DFT results

- O vacancy with added H near the amorphous SiO₂/amorphous InGaZnO₄ interface (model 2), 1.2 Å into the amorphous InGaZnO4 from interface 1: HISS (remark: one site in one model; the passivant doesn't stay bonded at the defect; the defect moves or rebonds away from this site; an unsure charge correction; its depth differs with its charge; not checked against measurements) H binding energy with E_F at the conduction band edge of a-InGaZnO₄ (free-atom reference, positive = bound) 3.12 eV
- substitutional C on the Si site with added H near the SiO₂/4H-SiC{0001} interface, 0.8 Å into the 4H-SiC from interface 1, the Si face, (0001), of 4H-SiC against SiO2: r²SCAN (remark: one site in one model; includes a wider rearrangement of the stack; the passivant doesn't stay bonded at the defect; not checked against measurements) energy required to remove the bound H as a free atom when the Fermi level lies at the 4H-SiC valence band maximum (VBM) 3.32 eV
- N replacing O, plus added H, near the interface of an amorphous HfO₂ layer on amorphous InGaZn₄O₇, 2.7 Å into the amorphous InGaZn4O7 from interface 1: HISS (remark: one site in one model; includes a wider rearrangement of the stack; the passivant doesn't stay bonded at the defect; not checked against measurements) energy gain on capture of a free H atom (positive if bound), Fermi level at the a-InGaZn₄O₇ valence band maximum 6.03 eV, detachment energy of hydrogen as a free atom when the Fermi level lies at midgap of amorphous InGaZn₄O₇ 4.33 eV
- Ga dangling bond (backed by two Sb and one O) with added H near the interface of Al2O3 on Ga-terminated GaSb(001), 0.0 Å into the GaSb from interface 1, the upper cation-terminated (001) face of GaSb against Al2O3: r²SCAN (remark: one site in one model; a lower structure may be missing; not checked against measurements) detachment energy of hydrogen as a free atom, with the charge state staying at 0 2.94 eV, energy gain upon attaching an isolated hydrogen atom with the electron chemical potential at the VBM of GaSb 2.81 eV, energy cost of removing the bound H as a free atom with E_F at mid-gap of GaSb 2.91 eV, H binding energy E_b (free-atom reference, positive if bound, E_F at the GaSb CBM) 2.85 eV